Calculated properties

| Compound | System | Theory | Remark | ¹¹⁵In C_Q [MHz] |
|---|---|---|---|---|
| a-InGaZnO4 obtained at a quenching rate of 270 K ps⁻¹ | In atom (bonded to 6 O; 4.00 Å from the defect) at interstitial H (charge -1; as a hydroxyl; nearest metals Ga at 2.4 Å, In at 2.5 Å, Zn at 2.6 Å, In at 2.7 Å and Zn at 2.7 Å) | HSE06 on r²SCAN geometries | such values missed their lab check, which had only other elements; a learned potential made the glass; it may ionize in a larger cell; metals trap two of the electrons, and in HSE06 such forms are almost never as stable as charge +1; includes a lasting rearrangement of the glass | 132 |